Calculated properties

Q: What does transition-state theory on optB88-vdW//r2SCAN+rVV10 give for bis(cyclopentadienyl)nickel adsorbed on a full inhibitor layer of (dimethylamino)trimethylsilane (bound by SiMe3(NMe2) + H* → SiC3H9* + C2H7N; 0.7 per nm²) on methylated amorphous SiO2 with 2.8 Si-CH3/nm² and 1.4 OH/nm² (model of SiOCH) (supercell area of 1.45 nm²) (remark: not checked against measurements; one patch of a glass that a learned potential made; the slab may have a lower form; with estimated vibrations)?
A: The molecular desorption activation energy from the local Arrhenius slope at 250 °C is 0.65 eV, the log10[k_des,mol (s⁻¹)] at 150 °C is 8.4, the log10[k_des,mol (s⁻¹)] at 250 °C is 9.9 and the log10[k_des,mol (s⁻¹)] at 350 °C is 10.9.